Calculated properties

- hydroxylated m-ZrO2(-111) at a bridging OH coverage of 4.5 nm⁻², surface Zr atom (bonded to 6 O, and to Cl of the adsorbate; 1.6 Å below the adsorbate-free surface's top heavy atom; one of 2 alike) beside the adsorbed product of the step O-H* + BCl3 → O-BCl2* + HCl, 0.75 nm⁻² coverage: PBEsol ΔSCF on r2SCAN+rVV10 geometries (remark: its lab check passed, but had no case like this; its calibration, in a metal, may not carry over; the product may have lower forms; less sure for a transition metal in a compound) EB(Zr 3d5/2) (adsorbate-free surface E_vac = 0, calibrated to one experimental line) 185.86 eV